Simulation summary

amorphous SiO2 surface bearing 4.1 OH groups per nm², reaction O-H* + HfCp(NMe2)3 → O-Hf(C5H5)(NMe2)2* + HNMe2 (HfCp(NMe2)3 = (cyclopentadienyl)tris(dimethylamido)hafnium) at a full inhibitor layer of (dimethylamino)trimethylsilane (bound by SiMe3(NMe2) + H* → SiC3H9* + C2H7N; 2.8 per nm²), 10 Pa gas pressure, 1.45 nm² cell | transition-state theory on ωB97M-V//r2SCAN+rVV10 (remark: not checked against measurements; from a constrained structure, not a true saddle; one patch of a glass that a learned potential made; the slab has a lower form; with estimated vibrations) | Arrhenius activation energy referenced to the adsorbed state at 250 °C 1.96 eV | log10 of the rate constant from the adsorbed state in s⁻¹ at 250 °C -8.7 | log10 of the fraction of impinging molecules that react at 250 °C -21.5
amorphous Si3N4 with 4.3 NH2 and 4.3 NH per nm², etch step (*N)SiF3 + HF(g) + NH3(g) → *NH + NH3(g) + SiF4(g) (HF breaking the last Si-N back bond, with NH3 as the proton's relay; once the site has reacted with 2 HF; the site also has a dative bond to *NH2), at the Si that starts bonded to F at 1.61, F at 1.61, F at 1.63, N at 1.73 and N at 2.15 Å, whose 1.73 Å bond breaks, 1.16 nm² cell | r2SCAN+rVV10 (remark: not checked against measurements; its edge-sharing tetrahedra may be unusually reactive; one patch of a glass that a learned potential made; one site of one small amorphous model; the surface is metastable, as it has a lower form) | E_rxn (non-interacting products minus non-interacting reactants) -0.54 eV
cyclo[CCHCHCHCHCH]_ad + O_ad → cyclo[CCCHCHCHCH]_ad + OH_ad on the (0001) surface of Ru | rev-vdW-DF2 (remark: this method missed its lab check) | ΔE‡ from the separately adsorbed reactants 1.77 eV
bimolecular gas-phase exchange IrF6 + Al(CH3)2Cl → IrClF5 + Al(CH3)2F | PBE0-D3(BJ)//ωB97X-D3(BJ) (remark: not checked against measurements; strong spin-orbit coupling is left out) | Δ_rH(298 K) -57.4 kJ/mol
monoclinic HfO2 (space group P21/c), interstitial N, charge +2, spin 1/2, about C1 symmetry, nucleus: O with 4 Hf at 2.08 to 2.26 Å, 2.42 Å from the atom with the most spin | r2SCAN on HSE06 geometries | electric quadrupole interaction constant eQV_zz/h of O-17 -1.14 MHz | net spin within the atom's Voronoi cell 0.021 electrons
gaseous Y(SiH3)Cl2, name: dichloro(silyl)yttrium | binary-encounter-Bethe (BEB) theory on Hartree-Fock orbitals with an ωB97M-V threshold (remark: not checked against measurements; Hartree-Fock's electronic state may differ from DFT's) | total electron-impact ionization cross section at 70 eV 14.9 Å² | total electron-impact ionization cross section at 100 eV 14.1 Å² | total electron-impact ionization cross section at 200 eV 10.7 Å² | total electron-impact ionization cross section at 500 eV 6.04 Å² | total electron-impact ionization cross section at 1000 eV 3.61 Å²
amorphous InGaZnO4 quenched at 270 K/ps, O vacancy (charge +1; the missing O was bonded to 1 In and 2 Zn; nearest metals Zn at 1.7 Å, In at 1.9 Å, Zn at 2.3 Å, In at 3.3 Å and Zn at 3.3 Å) | r²SCAN (remark: not checked against measurements; a learned potential made the glass; it may ionize in a larger cell; this form is never the stable one in HSE06) | standard deviation of the complete electron paramagnetic resonance line shape from hyperfine coupling to indium, gallium and hydrogen nuclei 394.3 mT | root-mean-square width of the entire electron spin resonance spectrum arising from indium, gallium and hydrogen hyperfine interactions (neglecting the nucleus that broadens it most) 20.4 mT | normalized participation ratio of the spin density (~170-atom cell) 0.046
TiCl4 adsorbed on bare tetragonal SrTiO3(001), TiO2-ended, coverage 0.83 per nm², intact | r2SCAN+rVV10 (remark: partly dissociated, with a bond stretched by over 18%; the real surface's reconstruction is left out; at best metastable, as a reacted form is lower in r2SCAN+rVV10; a bond of the surface opens) | Bader charge on the adsorbate (net, positive for electron loss) -0.24 e | adsorption-induced vacuum level shift 1.58 eV
an adlayer of CH2CHCH2 on Si-terminated MnP-type RhSi(011) (axes b < a < c), 1.58 nm² cell | rev-vdW-DF2 (remark: not checked against measurements) | adsorbate formation energy averaged over the layer, 0.6 nm⁻², with chemical potentials set by CH4(g) and H2(g) 2.16 eV | adsorbate formation energy averaged over the layer, 1.9 nm⁻², with chemical potentials set by CH4(g) and H2(g) 2.20 eV | adsorbate formation energy averaged over the layer, 2.5 nm⁻², with chemical potentials set by CH4(g) and H2(g) 2.24 eV | adsorbate formation energy averaged over the layer, 3.8 nm⁻², with chemical potentials set by CH4(g) and H2(g) 2.36 eV | adsorbate formation energy averaged over the layer, 4.4 nm⁻², with chemical potentials set by CH4(g) and H2(g) 2.40 eV | adsorbate formation energy averaged over the layer, 5.1 nm⁻², with chemical potentials set by CH4(g) and H2(g) 2.51 eV
free pair of neutral zirconium and antimony atoms, lowest state found, referenced to the free atoms | scalar-relativistic MP2 (remark: not checked against measurements) | interatomic potential at 0.9 Å 374.5 eV | interatomic potential at 1 Å 243.5 eV | interatomic potential at 1.1 Å 162.9 eV | interatomic potential at 1.2 Å 110.4 eV | interatomic potential at 1.3 Å 74.47 eV | interatomic potential at 1.4 Å 50.07 eV
gas-phase DEA pathway of Fe(CO)5 with Fe(CO)4⁻ as the ionic fragment and CO as the neutral fragment | r2SCAN-D4//ωB97X-D3(BJ) (remark: not checked against measurements; the double hybrid and the other functionals disagree) | reaction threshold energy from thermochemistry at 0 K -0.72 eV
amorphous indium gallium zinc oxide with an atomic ratio of In:Ga:Zn = 1:1:2, Ga atom (bonded to 6 O at 1.89 to 2.12 Å), no defects, quench #6 | r2SCAN with semicore states (remark: such values missed their lab check; a learned potential made the glass) | ⁷¹Ga C_Q 12.9 MHz
GaAs, Al interstitial (Al_i), net charge +3 e | r2SCAN + T-matrix (remark: not checked against measurements; the defect's scattering is probably a little low; a weak resonance can come from the cell's size) | resonance frequency for phonon scattering 4.2 THz
AlAs, substitutional Sb impurity at the As site (SbAs), charge q = 0, n_def = 1×10²⁰ cm⁻³ | HSE06 (partly with r2SCAN force constants) + T-matrix and Boltzmann transport (remark: the same calculation in r2SCAN missed its lab check) | lattice thermal conductivity κ_L at 300 K in the mass-only approximation for defect scattering 60.1 W/mK | lattice thermal conductivity at 300 K with defect scattering from force-constant changes only 83.2 W/mK
B at the Rh(111)/N-terminated wurtzite AlN(000-1) coincidence interface, A = 0.75 nm² per solute, coincidence lattice of 4:3 surface meshes, azimuthal rotation 30°, AlN strained by -0.1% and -0.1% | PBEsol (remark: the same calculation in r2SCAN missed its lab check; an idealized interface, with no sites tried inside the AlN) | Rice-Wang change in cleavage work per impurity atom (negative when embrittling), impurity left on the Rh side of the cleaved interface -0.05 eV
dissociation of adsorbed CHNH into adsorbed CNH and H on the Ni/Si-terminated NiSi(111) surface | rev-vdW-DF2 | d_TS(C-H), breaking bond 1.72 angstrom | abs(ν_imag) at the TS, rigid slab 656 cm⁻¹ | net charge on the adsorbate at the saddle point (Bader partitioning) -1.90 e | ΔZPE‡ (forward) -0.16 eV
CuCl2(s) (space group C2/m), etch reaction CuCl2(s) + HBr(g) → CuClBr(g) + HCl(g) | rev-vdW-DF2//r2SCAN+rVV10 (remark: only r2SCAN+rVV10 has a lab check's verdict; its electronic state is in doubt) | total reaction energy per atom removed 1.34 eV
amorphous HfOF2, ligand transfer F* + SiCl4 → Cl* + SiFCl3, which hands Cl to a top Hf atom (originally bonded to 6 F), 1.39 nm² cell | r2SCAN+rVV10 (remark: one site of one small amorphous model) | ZPE correction to the activation energy from the adsorbed state -0.01 eV | ZPE correction to the transition-state energy (vs. separated reactants) 0.02 eV | zero-point correction to the adsorption energy before reaction 0.02 eV | ΔE_ZPE for the reaction, from isolated reactants to isolated products 0.00 eV
gaseous AsH2(SMe), name: (methanethiolato)arsine | binary-encounter-Bethe (BEB) theory on Hartree-Fock orbitals with an ωB97M-V threshold (remark: not checked against measurements) | Maxwellian electron-impact ionization rate coefficient at T_e = 2 eV 5e-16 m³/s | Maxwellian electron-impact ionization rate coefficient at T_e = 3 eV 3.6e-15 m³/s | Maxwellian electron-impact ionization rate coefficient at T_e = 5 eV 2e-14 m³/s | Maxwellian electron-impact ionization rate coefficient at T_e = 10 eV 9.3e-14 m³/s
the gas-phase dissociation SiF3(NH3)⁺ → SiF2(NH3) + F⁺ | ωB97M-V//ωB97X-D3(BJ) (remark: not checked against measurements) | energy change on dissociation at 0 K 16.12 eV
Si(100)-(2×1) with two Cl atoms per dimer, one at each end, reacted F2 (split into 2 × F (on Si)), 0.85 nm⁻² coverage | r2SCAN on r2SCAN+rVV10 geometries (remark: other products may be lower) | ΔE_vac relative to the adsorbate-free surface 0.02 eV
gas-phase dissociation Mo(tBu)Cl5 → MoCl5 + tBu | r2SCAN-D4//ωB97X-D3(BJ) (remark: not checked against measurements; the neutral has a lower form) | bond strength (BDE, 0 K) 0.14 eV
gas-phase dissociation TaMe3 → TaMe2 + CH3 | r2SCAN-D4//ωB97X-D3(BJ) (remark: not checked against measurements; a ground state's spin is unsure) | bond strength (BDE, 0 K) 2.99 eV
bare (110) face of molybdenum, reaction Mo(cht)(CO)3 → Mo(cht)(CO)3* (between the inhibitors; Mo(cht)(CO)3 = tricarbonyl(cycloheptatriene)molybdenum) at a full inhibitor layer of ethanol (bound by EtOH → C2H5O* + ½ H2; 5.9 per nm²), less one molecule per cell,, 10 Pa gas pressure, 1.54 nm² cell | transition-state theory on rev-vdW-DF2//r2SCAN+rVV10 (remark: not checked against measurements; from a constrained structure, not a true saddle; the inhibitors move aside, over an unknown barrier; the reference layer relaxed to a lower form; the top may be a constrained point on the way into the layer; with estimated vibrations) | Arrhenius activation energy referenced to the adsorbed state at 250 °C 1.23 eV | log10 of the rate constant from the adsorbed state in s⁻¹ at 250 °C -1.8 | log10 of the reverse rate constant in s⁻¹ at 250 °C -30.1 | log10 of the fraction of impinging molecules that react at 250 °C -16.0